DFT results

Au at the Σ9 (221)[1-10] symmetric tilt grain boundary in fcc Cu, one solute atom per 0.77 nm² by PBEsol (remark: the same calculation in r2SCAN missed its lab check) => min E_seg vs. substitutional solute in bulk Cu (E_seg < 0: segregation favored) -0.22 eV